First-principles data

Compound	Space group	Theory	L*	Colour parameter a*	CIE 1976 b* coordinate	Metric chroma C*ab
CsRbAlF₆	P3m1	DFT-r2SCAN	24	-17	1	17
La₃N₂Br	P6₃/mmc	DFT-r2SCAN	42	28	-9	29
Sc₃CNS	P3̄m1	DFT-r2SCAN	63	-7	5	8
Ca2RuCu3Ge4	P-4m2	DFT-r2SCAN	81	-1	12	12
V₂NiGe	P4/mmm	DFT-r2SCAN	78	3	3	4
Mg₂RhIrSn₄	Amm2	DFT-r2SCAN	77	0.00	3	3
Ca₂RhSnGe	C2/m	DFT-r2SCAN	72	-1	-2	3
PdAg	C2/m	DFT-r2SCAN	80	2	4	5
MgAg5Al2	I4/mmm	DFT-r2SCAN	84	-1	1	2
ScMgInSn	Pmmm	DFT-r2SCAN	83	0.00	6	6
Y₆Au₂Zn	Immm	DFT-r2SCAN	79	2	4	5
SrMg₂Ge	P4/nmm	DFT-r2SCAN	77	-7	-4	8
Ca₄MgGa	C2/c	DFT-r2SCAN	85	-2	10	10
Rh₃In₂Sb	Cmcm	DFT-r2SCAN	80	-1	7	7
MgNiRh	Imma	DFT-r2SCAN	84	2	3	4
YCu4Si3	P4/mmm	DFT-r2SCAN	70	7	4	8
MgTaNi₄	F4̄3m	DFT-r2SCAN	79	2	-7	7
LiCeNi₄	F4̄3m	DFT-r2SCAN	81	1	5	5
CaZn₅	P6/mmm	DFT-r2SCAN	84	-3	0.00	3
LiYGa₄	P6̄m2	DFT-r2SCAN	81	2	0.00	2
DyNiSb₂	P4/nmm	DFT-r2SCAN	72	6	-9	11
Y2RhSn2	C2/m	DFT-r2SCAN	73	2	2	3
Sc₄Pt₅In	P4/mmm	DFT-r2SCAN	77	0.00	28	28
Pt6AlGe	P4/mmm	DFT-r2SCAN	82	2	-3	3
ordered Ca₃In₀.₅Ga₀.₅	I4/mmm	DFT-r2SCAN	85	1	20	20
Sr₂Mg₃InSn₄	P4̄m2	DFT-r2SCAN	78	2	-8	8
Ba3MgTe2O9	P-3m1	DFT-r2SCAN	32	9	-8	12
Ni₃CoSe₈	C2/m	r2SCAN+rVV10	81	0.00	1	1
Ca2MgAg3Zn4	P-4m2	DFT-r2SCAN	93	-1	7	7
Sc₄Mg₃In₂	P3̄m1	DFT-r2SCAN	78	3	8	9
ScTi2Co2	I4/mmm	DFT-r2SCAN	78	0.00	1	1
SnBi₃	R3̄m	r2SCAN+rVV10	93	0.00	-1	1